First-principles data

compound; symmetry; method; ΔE (rock salt − this phase) [meV/atom]
zinc-blende GaN; F-43m, No. 216; r²SCAN; 468
wurtzite LiBr; -; r²SCAN+rVV10; -13
zinc-blende MnS; -; r²SCAN+rVV10; 13
wurtzite InP; P6_3mc, No. 186; r²SCAN+rVV10; 231